First-principles data

* monoclinic HfO$_{2}$, substitutional F impurity at the O site adjacent to a H interstitial, charge +1, spin 1/2, on the O site with 3 Hf at a mean 2.08 Å, about C1 symmetry, nucleus: Hf with 7 O at 2.05 to 2.27 Å, 5.66 Å from the atom with the most spin: r²SCAN on HSE06 geometries (remark: hardly checked against measurements for such a metal; this charge is never the stable one; the orbital term is left out, and may be large; the isotropic part lacks core polarization) isotropic ¹⁷⁷Hf hyperfine coupling a 14.7 MHz, axial ¹⁷⁷Hf hyperfine coupling b (A∥ = a + 2b) -0.39 MHz
* clean Cu(111), reaction HfI4 → HfI3* + I* at a full inhibitor layer of butanethiol (bound by BuSH → C4H9S* + ½ H2; 6.1 per nm²), 1.48 nm² supercell: r²SCAN+rVV10 (remark: an inhibitor lifts off the surface, over an unknown barrier; an unconfirmed saddle; includes a rearrangement of the surface; the inhibitors move aside, over an unknown barrier) Bader charge of the reacting Cu atom at the transition state 0.07 e, Bader charge of the reacting Hf atom at the transition state 2.04 e, Bader charge of the reacting I atom at the transition state -0.55 e
* the reaction CH3C(C)C(C)CH2* → CH2C(C)C(C)CH2* + H* on Ru(0001) precovered with 3.9 O per nm², 1.02 nm² cell: optB88-vdW//rev-vdW-DF2 (remark: the same calculation in rev-vdW-DF2 missed its lab check on clean surfaces' barriers; the layer rearranges into a higher form than its reference, and a lower one may exist) activation barrier from the adsorbed reactant 1.11 eV, reverse activation barrier from the separately adsorbed products 0.75 eV, energy of the transition state less that on the clean surface, both relative to the gas 1.01 eV
* gas-phase reaction Ti(NEtMe)4 + H2O → Ti(NEtMe)3(OH) + HNEtMe: ωB97M-V//PBE0-D3(BJ) (remark: not checked against measurements) reaction enthalpy at 298 K -53.7 kJ/mol, Gibbs energy of reaction at 298 K and 1 bar -66 kJ/mol, Gibbs energy of reaction at 500 K and 1 bar -75 kJ/mol, Gibbs energy of reaction at 700 K and 1 bar -85 kJ/mol
* OH-terminated m-ZrO$_{2}$(-111) (4.5 bridging OH nm⁻²), surface O atom (bonded to 3 Zr, and to Mo of the adsorbate; 0.8 Å below the adsorbate-free surface's top heavy atom) beside intact adsorbed MoO2Cl2, at a coverage of 0.75/nm²: r²SCAN ΔSCF on r²SCAN+rVV10 geometries (remark: its lab check passed, but had no case like this; a bond of the surface opens) core-level O 1s binding energy (from the vacuum level of the adsorbate-free surface, calibrated to one measured line) 535.23 eV, core-level O 1s binding-energy shift (relative to the substrate's own line) 0.57 eV, initial-state part of the O 1s shift (relative to the substrate's own line) 0.71 eV, final-state (screening) part of the O 1s shift (relative to the substrate's own line) -0.14 eV
* interfacial Co in the Mo(110)/SiO$_{2}$(0001) coincidence interface (crystalline SiO$_{2}$, α-quartz structure, O-terminated), one solute atom per 1.19 nm², with SiO$_{2}$ strained -0.9% and -4.3% to fit a 17:6 surface-cell match at 4.7° rotation: r²SCAN (remark: not checked against measurements; an idealized interface, with no sites tried inside the SiO2; the partner has distorted; the conductor would break within itself first; the fracture surfaces are metastable; the bare oxygen-rich face may have a lower form) free-surface segregation energy from a substitutional site in bulk Mo (negative if bound) (solute on the Mo fracture surface) -1.98 eV
* the gas-phase reaction MoO2(Me-amd)2 + H2 → MoO2H(Me-amd) + HMe-amd, Me-amd: N,N'-dimethylacetamidinato: PBE0-D3(BJ) magnitude of the transition state's imaginary frequency 732 cm-1, H-H distance in the transition state (breaking bond) 0.898 Å, Mo-N distance in the transition state (breaking bond) 2.963 Å, N-H distance in the transition state (forming bond) 1.455 Å, Mo-H distance in the transition state (forming bond) 1.991 Å
* c-Si, Fe interstitial adjacent to a H interstitial, net magnetization 2 μB (q = +1), 3 μB (q = 0), metastable geometry for q = +1: HSE06 + one-dimensional multiphonon theory (remark: such values missed their lab check badly, and real capture can be far faster) direct multiphonon capture cross-section at 300 K (hole capture at charge 0) 7.9e-15 cm², direct multiphonon capture cross-section at 150 K (hole capture at charge 0) 7e-15 cm², direct multiphonon capture cross-section at 450 K (hole capture at charge 0) 7.9e-15 cm², direct multiphonon capture coefficient at 300 K (hole capture at charge 0) 1.2e-07 cm³/s, activation energy of the capture cross-section near 300 K (hole capture at charge 0) 0.00 eV
* sinoite (Si$_{2}$N$_{2}$O), O vacancy defect, charge +2, atom: Si with 3 N at 1.65 Å, 2.2 Å from the defect: HSE06 ΔSCF on r²SCAN geometries (remark: such values missed their lab check; the frozen core may make Si's shifts 10 to 20% too large) core-level Si 2p binding-energy shift (relative to the perfect crystal) 1.82 eV
* cubic ZrC in No. 225, Ru diffusing by the vacancy mechanism, occupying the Zr lattice site, associated with a missing Zr atom: r²SCAN (remark: this method missed its lab check; a lower resting form isn't counted; a lower path may be missing) activation energy of diffusion at a fixed vacancy concentration 2.84 eV
* vapor-phase elimination of atomic F from SiF$_{2}$ClBr to give SiFClBr: r²SCAN-D4//ωB97X-D3(BJ) (remark: not checked against measurements) bond dissociation energy at 0 K 6.51 eV
* amorphous InGaZnO$_{4}$ generated with a cooling rate of 3 K/ps, Zn atom (neighbours O at 2.02, 2.05, 2.06, 2.07 and 2.10 Å; nearest metal Zn at 2.78 Å), melt-quench model no. 3, without defects: r²SCAN (remark: not checked against measurements; a learned potential made the glass) initial-state Zn 1s binding-energy shift (relative to its element's mean in the defect-free film) -0.27 eV
* loss of F⁻ from SiH$_{2}$F$_{2}$ on gas-phase electron attachment to leave neutral SiH$_{2}$F: PBE0-D3(BJ)//ωB97X-D3(BJ) (remark: not checked against measurements) thermochemical threshold energy at 0 K 3.32 eV
* aqueous reaction CH3C(O)OOH + H14Si9 (SMILES [SiH2]1[SiH]2[SiH2][SiH]3[SiH2][SiH]1[SiH2][SiH]3[SiH2]2) → CH3COOH + H14OSi9 (SMILES O1[SiH]2[SiH2][SiH]3[SiH2][SiH]1[SiH2][SiH]([SiH2]2)[SiH2]3), 1 M undissociated species in pure water, implicit solvent only: LC-ωPBE-D3(BJ)/SMD//B3LYP-D4 (remark: checked against only a few measurements) Gibbs energy of reaction at 25 °C -466.9 kJ/mol
* gaseous InMe(OH)2, name: dihydroxo(methyl)indium: ωB97X-D3(BJ) zero-point energy 1.686 eV
* the first intermediate in the aqueous cleavage of the Ga-O bond of [Ga(OH)3-OSi(OH)3]⁻ (a cluster model of a silicate of Ga) by HF with H3O⁺, 3 further explicit waters, etchant at 1 mol/L, its parts already together, a path on which the metal first binds the new group; at this point: with the bond whole and a new group other than water on the metal: B3LYP-D4/C-PCM Ga-O distance (bond to the leaving group) 1.844 Å, Ga-F distance (new bond) 1.830 Å, angle between the new bond and the bond to the leaving group 115 degrees